Calculations on the reaction [CH3S]* + MoCl5 → Cl* + [CH3S]MoCl4* at a full inhibitor layer of methanethiol (bound by MeSH → CH3S* + ½ H2; 8.1 per nm²) on bare W(110) (1.48 nm² cell, gas at 10 Pa) with transition-state theory on r2SCAN+rVV10 (remark: not checked against measurements; a lower path may exist; a product has no bond to the surface, and might desorb; each molecule is taken to wait as the bound ion; from a constrained structure, not a true saddle; the adsorbed precursor is ionized, so this holds only at about one per cell; with estimated vibrations) yield a log10 of the net rate per site in s⁻¹ at 250 °C, ignoring competing reactions of -11.5, a log10 of the net rate per site in s⁻¹ at 400 °C, ignoring competing reactions of -6.4 and a log10 of the net rate per site in s⁻¹ at 550 °C, ignoring competing reactions of -3.4.
With optB88-vdW//rev-vdW-DF2, we obtain for the reaction Al(CH3CH(CH2)CH3)(CH2CHCH2)* → Al(CH2CHCH2)* + CH3CH(CH2)CH3* on Al/Ni-terminated NiAl(110) (remark: this method puts whole depositions too far uphill) a ΔE of reaction with adsorbates at infinite separation of 0.63 eV.
Calculations on Mg at the Σ3 (111)[1-10] STGB in bcc Mo (substituted for Mo, areal solute concentration 5.82 atoms/nm²) with LAK + Landauer transport (remark: the same calculation in r2SCAN missed its lab check on pure metals' clean boundaries; may not be converged) yield an additional specific resistance due to the solute of 0.937 fΩ m², an areal resistance of 1.74 fΩ m², a mean electron reflection probability of 66.9 % and a Landauer–Büttiker conductance per unit area of 0.3838 ×10¹⁵ S/m².
Calculations on the reaction NH2(surface) + 1/2 F2(g) → F(surface) + 1/2 N2(g) + H2(g) on GaN (0001) face bearing NH<sub>3</sub> on one in four first-layer Ga atoms and NH<sub>2</sub> on all the others, once F has displaced 5.7 NH<sub>2</sub>/nm² (lateral cell area of 1.05 nm²) with HSE06//r2SCAN+rVV10 (remark: not checked against measurements; the polar slab has an unscreened field) yield a coverage-averaged reaction energy, 0 → this coverage of -2.87 eV.
Calculations on off-center Cl on Ta's site in Ta2Si [I4/mcm] with r2SCAN + defect scattering theory (remark: not checked against measurements; spin-orbit coupling would change it) yield a direction-averaged residual resistivity per atomic percent in the dilute limit of 65.0 μΩ cm per at.%, an a-axis residual resistivity per atomic percent in the dilute limit of 75.4 μΩ cm per at.% and a residual resistivity increase per at.% of defects along [001], dilute limit of 44.2 μΩ cm per at.%.
With HSE06 on r2SCAN geometries, we obtain for Si (Fd-3m) with Ga on 3.12% of the Si sites (1.5×10²¹ cm⁻³) (periodic array of neutral dopants, at the undoped r2SCAN lattice, no spin-orbit coupling) (remark: not checked against measurements) a Fermi level position below the VBM in a rigid-band model of the undoped host with the same number of holes of 0.394 eV and a rigid-band DOS at E<sub>F</sub> of the host at the same p-type carrier concentration of 6.3e+21 per eV per cm³.
Calculations on a Zn atom (bonded to 3 O; to 4 O without the defect; 2.76 Å from the defect) at an O vacancy (charge +2; the missing O was bonded to 1 Ga and 3 Zn; nearest metals Zn at 1.8 Å, Ga at 2.0 Å, Zn at 2.8 Å, Zn at 2.8 Å and In at 3.5 Å) in InGaZnO<sub>4</sub> (amorphous, low density, 5.24 g/cm³) with LAK on r2SCAN geometries (remark: such values missed their lab check; a learned potential made the glass; includes a lasting rearrangement of the glass) yield a C_Q (e²qQ/h) of ⁶⁷Zn of 58.8 MHz.
With LDA, we obtain for wurtzite Al<sub>0.75</sub>Sc<sub>0.25</sub>N co-doped with Zn (4.17% of cation sites) and Si (4.17% of cation sites) (relaxed lattice parameters and positions (zero stress), one Al<sub>32</sub>Sc<sub>12</sub>Si<sub>2</sub>Zn<sub>2</sub>N<sub>48</sub> SQS, no configurational averaging) (remark: the same calculation in r2SCAN+rVV10 missed its lab check) an electromechanical coupling factor kt² of 18.3 %.
Calculations on V_O near the a-Al<sub>2</sub>O<sub>3</sub>/a-InGaZn<sub>4</sub>O<sub>7</sub> interface (2.6 Å into the amorphous InGaZn4O7 from interface 2, total charge 0, reaction: the O vacancy + H2 → 2 H on its cations) with HISS (remark: one path at one site in one model; not checked against measurements) yield a ΔE<sub>TS</sub> vs. neutral site + H<sub>2</sub>(g) of 1.76 eV and an energy change from the isolated neutral site and gaseous H<sub>2</sub> to the final state of 0.21 eV.
Calculations on the gas-phase reaction [GaMe2I]2 → 2 GaMe2I with a collision-limit estimate on ωB97M-V//PBE0-D3(BJ) (remark: not checked against measurements) yield an upper bound on log10(k∞/s⁻¹) at 200 °C of 8.7, an upper bound on log10(k∞/s⁻¹) at 300 °C of 10.4 and an upper bound on log10(k∞/s⁻¹) at 400 °C of 11.6.
With r2SCAN on r2SCAN+rVV10 geometries, we obtain for a surface O atom (bonded to Si, and to Al of the adsorbate; 2.1 Å below the adsorbate-free surface's top heavy atom) beside reacted AlMe2Cl (split into CH3AlCl (on O) and CH3 (on Si)) on amorphous SiO<sub>2</sub> bearing 4.1 fluorine atoms per square nanometer (surface concentration Γ = 0.69 nm⁻²) (remark: one small patch, and a learned potential made the glass; the surface is metastable, as it has a lower form; other products may be lower) a Bader atomic charge q(O) in the electronic ground state of -1.62 e and a q<sub>Bader</sub>(O) with the core hole (hole charge included) of -0.90 e.
With HSE06 (partly with r2SCAN force constants) + T-matrix and Boltzmann transport, we obtain for La on the Ge site (LaGe) in zinc-blende GeSi (1×10²⁰ cm⁻³ of off-center lanthanum in the -1 charge state, interstitial-like with an adjacent vacancy, ordered host model, no scattering by free electrons or holes) (remark: the same calculation in r2SCAN missed its lab check on dopants that give free carriers; from a small supercell, whose images affect the defect strongly; the real, disordered material conducts heat much less well; rough, as an atom is too loosely held to be harmonic) a mean phonon scattering rate at 0.5 THz due solely to defect-induced IFC changes of 0.19 ns⁻¹, a mean phonon scattering rate at 1 THz due solely to defect-induced IFC changes of 12 ns⁻¹, a mean phonon scattering rate at 1.5 THz due solely to defect-induced IFC changes of 76 ns⁻¹, a mean phonon scattering rate at 2 THz due solely to defect-induced IFC changes of 150 ns⁻¹, a mean phonon scattering rate at 3 THz due solely to defect-induced IFC changes of 160 ns⁻¹ and a mean phonon scattering rate at 4 THz due solely to defect-induced IFC changes of 140 ns⁻¹.
Calculations on Nb on the Zr site (NbZr) in monoclinic zirconia (global-minimum configuration found for each charge state) with HSE06 (remark: not checked against measurements) yield a shift of the defect formation energy on -1.5% hydrostatic volume change, q = +1, Fermi level pinned at the valence band maximum of -83 meV, a shift of the defect formation energy on +1.5% hydrostatic volume change, q = +1, Fermi level pinned at the valence band maximum of 64 meV, a formation energy at -2% (001) biaxial strain relative to the unstrained crystal, charge state +1, Fermi level at the valence band maximum of -284 meV, a formation energy at +2% (001) biaxial strain relative to the unstrained crystal, charge state +1, Fermi level at the valence band maximum of 182 meV, a change in defect formation energy at -1% strain under uniaxial stress along [100], charge state +1, Fermi level at the VBM of -60 meV and a change in defect formation energy at +1% strain under uniaxial stress along [100], charge state +1, Fermi level at the VBM of 58 meV.
With PBE0-D3(BJ)//ωB97X-D3(BJ), we obtain for the gas-phase ion-pair formation e⁻ + GeHMeCl2 → GeMeCl2⁺ + H⁻ + e⁻ (remark: not checked against measurements) a 0 K thermochemical limit for the reaction of 10.36 eV.
Calculations on Zr on Si's site in alpha-Si3N4 [P31c] (on the 6c site with 4 N neighbours at a mean 1.74 Å) with HSE06 yield a nearest-neighbour Zr–N distance, charge state 0 of 1.98 Å, a distance of the Zr atom from the lattice site, charge 0 of 0.15 Å, a nearest-neighbour Zr–N distance, charge state -1 of 2.00 Å, a distance of the Zr atom from the lattice site, charge -1 of 0.28 Å, a nearest-neighbour Zr–N distance, charge state -3 of 2.06 Å and a distance of the Zr atom from the lattice site, charge -3 of 0.32 Å.
Calculations on the In-vacancy pair (InHf–VO) in m-hafnium oxide (charge +2, spin 1/2, on the O site with 3 Hf at a mean 2.08 Å, about C1 symmetry, nucleus: Hf with 7 O at 2.03 to 2.23 Å, 2.19 Å from the atom with the most spin) with HSE06 yield a spin density integrated over the atom's Voronoi cell of -0.009 electrons, a PAW-sphere p spin population of the atom of -0.001 electrons and a d contribution to the site's PAW-sphere spin magnetisation of -0.010 electrons.
Calculations on interstitial Ni in h-BN [P63/mmc] with HSE06 yield a nearest-neighbour Ni–N distance, charge state +2 of 2.18 Å, a nearest-neighbour Ni–N distance, charge state +1 of 2.20 Å, a nearest-neighbour Ni–N distance, charge state 0 of 1.93 Å and a nearest-neighbour Ni–B distance, charge state -2 of 2.02 Å.
With HSE06, we obtain for vacancy-compensated Dy-doped Pca2₁ Hf<sub>0.5</sub>Zr<sub>0.5</sub>O<sub>2</sub>, Dy on 18.8% of cation sites and vacancies on 4.69% of O sites (σ = 0, Hf<sub>13</sub>Zr<sub>13</sub>Dy<sub>6</sub>O<sub>61</sub> SQS (one configuration), monodomain, direction 1 = longest axis, direction 3 = +P defined from the fluorite structure) (remark: not checked against measurements; the polar phase is strongly distorted; a more distorted form of the stress-free polar phase is lower; functionals disagree widely) a piezoelectric tensor component e<sub>33</sub> of -0.26 C/m².
With a mean-field microkinetic model on r2SCAN+rVV10//rev-vdW-DF2 (worse than guessing on published processes), we obtain for deposition of ruthenium on Ru(0001) by thermal ALD cycles of RuOF<sub>4</sub>/AlH<sub>3</sub>(N(CH<sub>3</sub>)<sub>3</sub>) (doses: 10 Pa for 2 s then 100 Pa for 10 s, with 5 s purges) (remark: this model missed its lab check; no growth of Ru, with solid Al2O3 favoured; that may be false, as this functional puts deposition too far uphill; not yet steady) a net growth per cycle (GPC) of Ru at 100 °C of 0.00 atoms/nm².
With harmonic transition-state theory on RPBE//rev-vdW-DF2, we obtain for dissociative splitting of N<sub>2</sub>(ads) to 2 N(ads) over Al-terminated Al<sub>3</sub>Ti (110) (remark: the reactant is unbound in this method, so this means little) a log10 of the forward rate coefficient in s⁻¹ at 200 °C of 10.1, a log10 of the forward rate coefficient in s⁻¹ at 300 °C of 10.7 and a log10 of the forward rate coefficient in s⁻¹ at 400 °C of 11.1.
Calculations on the gas-phase reaction SiH3(NSi2H6) + HF → SiH2F(NSi2H6) + H2 (NSi2H6: disilylamido) with CCSD(T)//PBE0-D3(BJ) yield an enthalpy of reaction at 298 K of -137.8 kJ mol⁻¹.
Calculations on gaseous Ru(CO)3(CNMe) (name: tricarbonyl(methyl isocyanide)ruthenium) with PBE0-D3(BJ)//ωB97X-D3(BJ) (remark: not checked against measurements) yield a vertical ionization energy of 7.56 eV, an adiabatic IE of 6.66 eV, a vertical first electron affinity of 0.83 eV, an adiabatic electron affinity of 1.33 eV and a negative-ion vertical detachment energy of 2.08 eV.
Calculations on [Ru(H<sub>2</sub>O)<sub>6</sub>]³⁺(aq) + CH<sub>2</sub>N<sub>5</sub>⁻(aq) ⇌ [Ru(CH<sub>3</sub>N<sub>5</sub>)(OH)(H<sub>2</sub>O)<sub>4</sub>]²⁺(aq) + H<sub>2</sub>O (ligand, in any protonation state: 5-aminotetrazolate) with PBE0-D3(BJ)/SMD//B3LYP-D4 with 12 explicit outer waters (remark: the same calculation in ωB97M-V/SMD missed its lab check; the method's mean absolute error on like measurements is 2.2 log units) yield a decadic logarithm of the complexation constant at 25 °C of 12.6.
With r2SCAN+rVV10, we obtain for an individual Ge atom on an uncovered TiN(100) substrate a minimum adatom–N distance at the TS of the lowest-barrier hop of 2.25 Å, a z<sub>TS</sub> − z<sub>top</sub>(clean) for the lowest-barrier hop of 1.77 Å, a Bader charge at the transition state of the lowest-barrier hop of 0.07 e and a magnitude of the Hirshfeld atomic spin population N↑ − N↓ of the adatom at the easiest hop's saddle point of 0.00 Bohr magnetons.